Within DFT-PBEsol, MgCdO<sub>2</sub> (Pmmn, no. 59) (remark: doubtful) is found to have a hole mass (harmonic mean over directions) of 1.322 m_e.